First-principles data

1. Li2La2Rh4B [I4/mmm]: r2SCAN B 2p orbital occupancy per atom 2.3, occupied B 2p band center relative to the Fermi level -4.15 eV
2. Mg3Pt3CuZn2 [P-62m]: r2SCAN Pt 5d PDOS at EF (states/eV/Pt atom) 0.17, Cu 3d PDOS at EF (states/eV/Cu atom) 0.054, Zn 3d PDOS at EF (states/eV/Zn atom) 0.006
3. Cm(OH)2Br [P21/m]: r2SCAN shifted to the HSE06 gap refractive index at 589 nm normal to the bc plane 1.93, b-axis refractive index at 589 nm 1.96, refractive index at 589 nm for light polarized along c 1.98
4. Ca2NiPtO6 [C2/m]: r2SCAN mean atomic spin moment of nickel including its induced spin density 1.22 μ_B, mean atomic spin moment of platinum including its induced spin density 1.21 μ_B
5. AgCdInCl6 [P-31c]: r2SCAN+rVV10 magnitude of the In quadrupole coupling constant 10.0 MHz, frequency of the uppermost In NQR line 1.67 MHz, electric field gradient Vzz at Cl -11.9 ×10²¹ V/m², quadrupole asymmetry parameter for chlorine 0.60, magnitude of the Cl quadrupole coupling constant 23.5 MHz, frequency of the uppermost Cl NQR line 12.4 MHz
6. Tl2MnI5 [P1]: r2SCAN+U+rVV10 total spin mag. moment incl. SO coupling 4.48 μB per formula unit
7. W2Mo [C2/m]: r2SCAN W 5d orbital occupancy per atom 4.9, occupied W 5d band center relative to the Fermi level -3.20 eV, Mo 4d orbital occupancy per atom 5.2, occupied Mo 4d band center relative to the Fermi level -3.10 eV
8. K2CuInCl6 [Fm-3m]: r2SCAN+rVV10 conduction-band density-of-states effective mass 0.28 m_0, 300 K effective density of conduction-band states NC 3.6e+18 per cm³, energy of the next conduction band above the lowest one 3.60 eV, valence-band hole effective mass 1.2 m_0, hole DOS mass mdh 6.7 m_0, valence band effective density of states Nv at 300 K 4.4e+20 per cm³